Q: What does PBEsol give for Sr2TiSnO6 (Fm-3m)?
A: The volume per atom is 12.6 A^3/atom.

Q: What does r2SCAN give for Na3In2Cl5 (C2/m) (on the lattice of Na3Ag2Cl5)?
A: The computed band-gap energy is 2.58 eV.